Simulation summary

NiCuAl2 [No. 123]
functional: r2SCAN
enthalpy of formation: -0.47 eV/atom

Pd12Au6Sn [No. 148]
functional: r2SCAN
enthalpy of formation: -0.19 eV/atom

Ba3Bi2 [No. 167]
functional: r2SCAN+rVV10
enthalpy of formation: -1.07 eV/atom

HfAu6Zn6 [No. 191]
functional: r2SCAN
enthalpy of formation: -0.28 eV/atom

Fe10Si [No. 12]
functional: r2SCAN
enthalpy of formation: -0.10 eV/atom

Li2PuN2 [No. 164]
functional: r2SCAN
enthalpy of formation: -1.06 eV/atom

Ta4CrMn [P4/mmm]
functional: r2SCAN
enthalpy of formation: -0.01 eV/atom

Sr6CaSn3N2 [No. 65]
functional: r2SCAN
enthalpy of formation: -0.82 eV/atom

CaPuO2I [No. 11]
functional: r2SCAN+U
enthalpy of formation: -2.97 eV/atom

CsAg3F6 [No. 1]
functional: r2SCAN
enthalpy of formation: -1.64 eV/atom

Rb4Ac3PuO8 [No. 166]
functional: r2SCAN
enthalpy of formation: -2.72 eV/atom

YRhGa4Al [No. 123]
functional: r2SCAN
enthalpy of formation: -0.60 eV/atom

Y6As5Te [No. 12]
functional: r2SCAN+rVV10
enthalpy of formation: -1.82 eV/atom

Ca5Ag4Sn [No. 123]
functional: r2SCAN
enthalpy of formation: -0.37 eV/atom

NaCa2AcS4 [No. 10]
functional: r2SCAN+rVV10
enthalpy of formation: -2.27 eV/atom

FeCo3 [No. 221]
functional: r2SCAN
enthalpy of formation: -0.01 eV/atom

CuAmOSe [No. 129]
functional: r2SCAN
enthalpy of formation: -1.86 eV/atom

CsNiPaTe3 [No. 11]
functional: r2SCAN+rVV10
enthalpy of formation: -0.92 eV/atom

CeHBr2 [P63/mmc]
functional: r2SCAN+rVV10
enthalpy of formation: -1.74 eV/atom

YMgNi17 [No. 160]
functional: r2SCAN
enthalpy of formation: -0.06 eV/atom

KAgPb2 [No. 63]
functional: r2SCAN
enthalpy of formation: -0.18 eV/atom

Fe3Pt4Zn [No. 47]
functional: r2SCAN
enthalpy of formation: -0.38 eV/atom

Ti5FeRu4 [No. 123]
functional: r2SCAN
enthalpy of formation: -0.71 eV/atom

Rb3LiMn2Cl8 [No. 164]
functional: r2SCAN+U+rVV10
enthalpy of formation: -1.94 eV/atom

NaMgHgSb [F-43m]
functional: r2SCAN
enthalpy of formation: -0.37 eV/atom

Ag4PdF7 [No. 1]
functional: r2SCAN
enthalpy of formation: -1.27 eV/atom

TiNiPdCu [No. 119]
functional: r2SCAN
enthalpy of formation: -0.41 eV/atom

LaMnCoP2 [I-4m2]
functional: r2SCAN
enthalpy of formation: -0.98 eV/atom

Ca4Ir3 [No. 15]
functional: r2SCAN
enthalpy of formation: -0.42 eV/atom

Cs3KHg2F9 [No. 164]
functional: r2SCAN
enthalpy of formation: -2.31 eV/atom

Sc2GeP [No. 166]
functional: r2SCAN
enthalpy of formation: -1.19 eV/atom

Ti5Rh4Cu [No. 123]
functional: r2SCAN
enthalpy of formation: -0.64 eV/atom